compound & symmetry & case & functional & isotropic part of the ¹⁷O hyperfine tensor [MHz] & anisotropic ¹⁷O hyperfine coupling constant b (A∥ = a + 2b) [MHz] & oxygen-17 quadrupole coupling constant (QCC) [MHz] & N↑ − N↓ in the atom's Voronoi cell [electrons] \\
\hline
α-Al2O3 & R-3c, no. 167 & copper interstitial next to a calcium-on-aluminum substitution, charge +1, spin 1/2, about C1 symmetry, nucleus: O with 4 Al at 1.93 to 2.10 Å and 1 Cu at 2.02 Å, 2.02 Å from the atom with the most spin & PBEsol on HSE06 geometries & -10.9 & -7.91 & 1.86 & 0.041 \\